DFT results

Q: What does r²SCAN on HSE06 geometries give for manganese at the zirconium position in monoclinic zirconium dioxide (charge -1, spin 2, about C1 symmetry, nucleus: Zr with 7 O at 2.05 to 2.28 Å, 3.13 Å from the atom with the most spin) (remark: hardly checked against measurements for such a metal; the isotropic part is numerically unsure by about 3 MHz; the isotropic part lacks core polarization; in a test radical the isotropic part was over 25% off the all-electron value)?
A: The isotropic hyperfine parameter a for zirconium-91 is -2.85 MHz.